| Formula | Symmetry | Case | measured | Theory | Remark | Result |
|---|---|---|---|---|---|---|
| SnGeO4 | C2/m | - | - | HSE06 | - | a-axis lattice constant 14.04 Å; lattice parameter b 3.030 Å; c-axis length 10.09 Å; density ρ 5.391 g/cm3; nearest-neighbor distance averaged over all atoms 1.927 Å; conventional-cell β 132.9 deg |
| monoclinic In₈Te₂Se₃S₃ | Pm | - | - | r2SCAN+D3(BJ) | - | a-axis lattice constant 6.975 Å; lattice parameter b 4.045 Å; c-axis length 17.17 Å |
| tetragonal Zr₂Si | I4/mcm | - | a = 6.568 Å (CuAl2 type) | PBEsol | - | a-axis lattice constant 6.553 Å; c-axis length 5.267 Å |
| orthorhombic VMoC | Pca2₁ | substitutional B on the C site (B_C), 1 in 8 | - | r2SCAN | - | a-axis lattice constant 5.924 Å; lattice parameter b 4.602 Å; c-axis length 5.138 Å; mean dopant–neighbour distance over the 6 closest atoms 2.113 Å; relative change in mean atomic volume 0.770 % |
| monoclinic NbW₅CN₅ | Pm | - | - | r2SCAN | - | a-axis lattice constant 5.004 Å; lattice parameter b 2.885 Å; c-axis length 8.581 Å; density ρ 14.66 g/cm3; nearest-neighbor distance averaged over all atoms 2.178 Å; conventional-cell β 90.05 deg |
| monoclinic HfSe₃ | P2₁/m | substitutional Pt on the Se site (PtSe) (site 1 of 3), 1 in 24 | - | r2SCAN+D3(BJ) | - | a-axis lattice constant 5.319 Å; lattice parameter b 3.725 Å; c-axis length 9.488 Å; average distance from the dopant site to its nearest neighbor 2.393 Å; relative change in mean atomic volume -1.400 % |
| monoclinic Ti₂Pt₂Se₇Te | Pm | substitutional Fe on the Pt site (FePt) (next to 5 Se and 1 Te), 1 in 4 | - | r2SCAN+rVV10 | - | a-axis lattice constant 6.322 Å; lattice parameter b 3.655 Å; c-axis length 11.59 Å; mean dopant–neighbour distance over the 6 closest atoms 2.463 Å; relative change in mean atomic volume -1.163 % |
| orthorhombic CoAg₂Cu | Pmm2 | - | - | r2SCAN | doubtful: the cells may be in different spin or electronic states, so their differences needn't come from the stated change | a-axis lattice constant 2.690 Å; lattice parameter b 4.521 Å; c-axis length 4.789 Å |
| rhombohedral Co₃PdNi₃ | R3 | - | - | r2SCAN | - | a-axis lattice constant 6.657 Å; c-axis length 6.184 Å |
| 4Hc-TaSe₂ | - | substitutional Sc on the Ta site (ScTa) (site 1 of 2), 1 in 12 | - | rVV10 | - | a-axis lattice constant 3.520 Å; c-axis length 25.75 Å; mean dopant–neighbour distance over the 6 closest atoms 2.710 Å; relative change in mean atomic volume 1.112 % |
| rhombohedral TiCoPtAl | R3m | - | - | PBEsol | - | a-axis lattice constant 4.256 Å; c-axis length 10.41 Å |
| tetragonal MgCu₂SbS₄ | I4̄2m | - | - | r2SCAN | - | a-axis lattice constant 5.576 Å; c-axis length 10.96 Å |
| D022 Pd$_3$In | - | erbium substitutional on palladium (site 1 of 2), substituted fraction x = 1/24 | - | PBEsol | - | a-axis lattice constant 4.110 Å; c-axis length 7.552 Å; mean dopant–neighbour distance over the 12 closest atoms 2.877 Å; relative change in mean atomic volume 1.885 % |
| monoclinic GeSi₁₃ | Cm | substitutional P on the Si site (PSi) (site 7 of 7), 1 in 65 | - | r2SCAN | - | a-axis lattice constant 6.675 Å; lattice parameter b 27.01 Å; c-axis length 3.849 Å; mean dopant–neighbour distance over the 4 closest atoms 2.365 Å; relative change in mean atomic volume -0.352 % |
| orthorhombic Sr₅Au₂Ag | Fmmm | - | - | PBEsol | - | a-axis lattice constant 11.67 Å; lattice parameter b 11.69 Å; c-axis length 15.40 Å |
| pyrite-type PbO2 | Pa-3 | Nb substituting for Pb, 1 in 16 | - | r2SCAN | - | a-axis lattice constant 5.356 Å; mean dopant–neighbour distance over the 6 closest atoms 2.015 Å; relative change in mean atomic volume -0.575 % |
| trigonal GaBN₂ | P3m1 | - | - | PBEsol | - | a-axis lattice constant 2.873 Å; c-axis length 4.784 Å; density ρ 5.269 g/cm3; nearest-neighbor distance averaged over all atoms 1.651 Å; average distance from Ga to its 4 nearest neighbors 1.873 Å |
| cubic Pt₆CuSb | Fm3̄m | substitutional In on the Sb site (InSb), 1 in 4 | - | r2SCAN | - | a-axis lattice constant 7.909 Å; mean dopant–neighbour distance over the 12 closest atoms 2.796 Å; relative change in mean atomic volume -0.226 % |
| monoclinic Sr₂SiS₄ | P2₁/m | substitutional O on the S site (OS) (site 2 of 3), 1 in 16 | - | HSE06 | - | a-axis lattice constant 6.591 Å; lattice parameter b 6.680 Å; c-axis length 8.249 Å; average distance from the dopant site to its nearest neighbor 1.586 Å; relative change in mean atomic volume -0.124 % |
| tetragonal Cd₃HgTe₄ | P4̄m2 | - | - | r2SCAN | - | a-axis lattice constant 4.645 Å; c-axis length 13.10 Å |
| Fr2KFeF6 | Fm-3m | Rb substituting for K, 1 in 4 | - | PBEsol | - | a-axis lattice constant 9.121 Å; mean dopant–neighbour distance over the 6 closest atoms 2.627 Å; relative change in mean atomic volume 1.258 % |
| pyrochlore Lu₂Sn₂O₇ | - | - | a = 10.294 Å (pyrochlore) | PBEsol | - | a-axis lattice constant 10.29 Å |
| In5Al3P7As | R3m | Sn substituting for P (site 6 of 7), 1 in 28 | - | r2SCAN | - | a-axis lattice constant 4.081 Å; c-axis length 80.73 Å; mean dopant–neighbour distance over the 4 closest atoms 2.710 Å; relative change in mean atomic volume 0.973 % |
| tetragonal HfPd₆Ag | P4/mmm | substitutional Mg on the Ag site (MgAg), 1 in 4 | - | r2SCAN | - | a-axis lattice constant 3.970 Å; c-axis length 7.943 Å; mean dopant–neighbour distance over the 12 closest atoms 2.811 Å; relative change in mean atomic volume -0.183 % |
| rhombohedral K₄BeAs₂ | R3̄m | substitutional Se on the As site (SeAs), 1 in 8 | - | r2SCAN | - | a-axis lattice constant 5.732 Å; c-axis length 25.96 Å; average distance from the dopant site to its nearest neighbor 2.058 Å; relative change in mean atomic volume 2.425 % |
| Mg2C | Fm-3m | Y substituting for Mg, 1 in 32 | - | r2SCAN | - | a-axis lattice constant 5.457 Å; mean dopant–neighbour distance over the 4 closest atoms 2.406 Å; relative change in mean atomic volume 1.929 % |
| tetragonal Cs₂AuMnBr₆ | I4/mmm | - | - | HSE06 | - | a-axis lattice constant 8.072 Å; c-axis length 11.00 Å; density ρ 4.621 g/cm3; nearest-neighbor distance averaged over all atoms 2.749 Å; smallest interatomic separation 2.435 Å |
| Ag2SnSe3 | Fdd2 | Na substituting for Ag (site 1 of 3), 1 in 8 | - | PBEsol | - | a-axis lattice constant 8.513 Å; lattice parameter b 26.06 Å; c-axis length 11.80 Å; mean dopant–neighbour distance over the 4 closest atoms 2.859 Å; relative change in mean atomic volume 1.743 % |
| Y2Ir3GaSi4 | P-4m2 | - | - | r2SCAN | - | a-axis lattice constant 4.085 Å; c-axis length 10.09 Å |
| orthorhombic Sc₃Au₃Zn₂Sn | Amm2 | - | - | r2SCAN | doubtful: the k-mesh, or the interpolation on it, may be too coarse | a-axis lattice constant 3.507 Å; lattice parameter b 12.78 Å; c-axis length 7.579 Å |
| tetragonal MgPd₃Au₁₂ | P4/mmm | substitutional Pt on the Pd site (PtPd) (site 2 of 2), 1 in 6 | - | r2SCAN | - | a-axis lattice constant 4.075 Å; c-axis length 16.32 Å; mean dopant–neighbour distance over the 12 closest atoms 2.884 Å; relative change in mean atomic volume 0.079 % |
| rhombohedral LaZr₄Se₈ | R3̄m | substitutional W on the Zr site (WZr) (site 2 of 2), 1 in 16 | - | r2SCAN | - | a-axis lattice constant 7.554 Å; c-axis length 21.37 Å; mean dopant–neighbour distance over the 6 closest atoms 2.674 Å; relative change in mean atomic volume -0.673 % |